With r²SCAN+rVV10, we obtain for LiSbS (P4/nmm) a net magnetic moment of 0.00 μB/atom.